{"compound": "YAgSeTe", "space_group": "Cmm2", "system": "neutral Se interstitial, 32-atom cell, from the pure elements", "method": "DFT (PBEsol)", "formation energy [eV]": 0.38}
{"compound": "LaLuNb2O8", "space_group": "P2", "system": "Cl substituting for O (site 1 of 4), 1 in 16", "method": "r2SCAN-L", "net spin moment of the cell [μB]": 1, "largest spin moment on one atom [μB]": 0.694}
{"compound": "Pd₇In₃", "space_group": "C2/m, #12", "method": "r2SCAN meta-GGA", "density of states within about 0.2 eV of the Fermi level [states/eV per atom]": 0.276}
{"compound": "(112̄0)-oriented KGdS₂ surface", "space_group": "R3̄m, #166", "system": "film 6.1 angstroms in thickness", "method": "r2SCAN meta-GGA", "surface energy [J/m²]": 0.84}
{"compound": "SrPd4Si2", "space_group": "P42/mnm", "method": "r2SCAN meta-GGA", "volume [Å³ per atom]": 17.0}
{"compound": "Rh2PtIn", "space_group": "P4/mmm", "system": "Cd substituting for In, 1 in 8", "method": "MACE-MPA-0 (machine-learned potential)", "substitution energy [eV]": 1.00}
{"compound": "VSb3Se8", "space_group": "R-3m", "system": "sheet, 1 layer", "method": "HSE06+D3(BJ)", "remark": "doubtful: it includes the strain energy of another functional's geometry", "formation energy [eV per atom]": -0.23}
{"compound": "Mg2NbIr", "space_group": "F-43m", "system": "neutral Ir vacancy, 64-atom cell, from the pure elements", "method": "HSE06 hybrid DFT", "remark": "doubtful: it includes the strain energy of another functional's geometry", "formation energy [eV]": 6.27}
{"compound": "PtPdS₄", "space_group": "P2₁/c, #14", "system": "neutral point defect Pt_Pd, 24-atom host supercell", "method": "rVV10", "computed widest gap near the Fermi level [eV]": 0.283, "computed gap between filled and empty levels [eV]": 0.283}
{"compound": "Li₈TeSe₃O₁₆", "space_group": "P2, #3", "system": "neutral point defect V_Li (site 5 of 5), 28-atom host supercell", "method": "PBEsol+SOC", "remark": "doubtful: the cell, or its vacuum, may be too small for this result", "largest spin moment on one atom [μB]": 0.408}
{"compound": "(110)-oriented NbW₅Mo₄ surface", "space_group": "P4/mmm, #123", "system": "film 8.9 angstroms in thickness", "method": "r2SCAN+SOC", "computed band gap [eV]": 0.00}
{"compound": "Mg3La2Zn3", "space_group": "R3m", "method": "DFT (PBEsol)", "density of states within about 0.4 eV of the Fermi level [states/eV per atom]": 0.453}
{"compound": "VW₂Pd₁₂", "space_group": "I4/m, #87", "method": "PET-OMat-S (machine-learned potential)", "volume [Å³ per atom]": 15.0}
{"compound": "SbSeCl", "space_group": "P3m1, #156", "system": "ultrathin sheet, 2-layer stack", "method": "r2SCAN meta-GGA", "remark": "doubtful", "electron affinity [eV]": 4.37}
{"compound": "BaSrZnP₂", "space_group": "Cmc2₁, #36", "method": "DFT (PBEsol)", "formation energy [eV per atom]": -0.95}
{"compound": "Na2LaO6I", "space_group": "R-3", "system": "Gd substituting for La, 1 in 7", "method": "DFT (PBEsol)", "lattice constant a [Å]": 5.803, "lattice constant c [Å]": 14.11, "mean distance from the doped site to its 6 nearest neighbours [Å]": 2.280, "change in volume per atom [%]": -0.836}
{"compound": "RbCuC₂", "space_group": "P4₂/mmc, #131", "system": "neutral point defect V_Cu, 32-atom host supercell", "method": "HSE06 hybrid DFT", "computed widest gap near the Fermi level [eV]": 2.429, "computed gap between filled and empty levels [eV]": 0.587, "net spin moment of the cell [μB]": 1, "largest spin moment on one atom [μB]": 0.291}
{"compound": "ordered Cd₀.₁₂₅Zn₀.₈₇₅O", "space_group": "P3m1, #156", "system": "neutral point defect V_Zn (site 3 of 7), 48-atom host supercell", "method": "r2SCAN meta-GGA", "mean outward shift of the defect site's first shell of neighbours [Å]": 0.292, "largest shift of a host atom [Å]": 0.358}
{"compound": "Mn2Ga3", "space_group": "P4/m", "system": "(100) surface, 9.0 Å film", "method": "PBEsol+DMFT", "largest lasting moment of a d shell in the paramagnet [μB]": 3.575, "largest instantaneous moment of a d shell [μB]": 3.706}
{"compound": "Ca2CdI6", "space_group": "P-31m", "method": "rVV10", "computed smallest direct gap [eV]": 2.002}
{"compound": "(101)-oriented BaLa₄ surface", "space_group": "I4/mmm, #139", "system": "film 3.7 angstroms in thickness", "method": "PET-OMat-S (machine-learned potential)", "surface energy [J/m²]": 0.62}
{"compound": "KAgCdS2", "space_group": "P2/c", "system": "neutral S interstitial, 30-atom cell, from the pure elements", "method": "DFT (PBEsol)", "formation energy [eV]": 0.63}
{"compound": "(001)-oriented Pt₈Sn surface", "space_group": "I4/mmm, #139", "system": "film 7.9 angstroms in thickness", "method": "DFT (PBEsol)", "density of states within about 0.2 eV of the Fermi level [states/eV per atom]": 1.023}
{"compound": "LiCdBO3", "space_group": "P-1", "system": "(001) surface, 11.0 Å film", "method": "r2SCAN+D4", "surface energy [J/m²]": 0.51}